{"compound": "Fe1 Ir1 O4", "space_group": "Cmmm", "method": "r2SCAN", "net spin moment [μB/atom]": 0.52}
{"compound": "Al2 Cr1 Li3 O6", "space_group": "C2/m", "method": "r2SCAN", "net spin moment [μB/atom]": 0.00}